Calculations on NiAs-type barium oxide with evGW0@PBEsol yield a calculated bandgap of 3.92 eV. Experiment gives BaO (Fm-3m) a band gap of 3.8 eV. Calculations on BaLuO₆Br [P312] (on the lattice of BaLuO6I) with r2SCAN (remark: without LO-TO splitting) yield a highest-frequency Γ mode without LO–TO splitting of 605 1/cm. With r2SCAN, we obtain for Mg₆NPSb₂ [Fm3̄m] a mean atomic volume of 19.3 Å³/atom. With HISS, we obtain for Ti3RuCN3 [P4mm] a mean atomic volume of 9.5 Å³/atom.